Calculated properties

Q: What does r2SCAN give for the (100) surface of MoSi2CN3 (Pnma)?
A: The γ_surf is 0.1 J/m^2.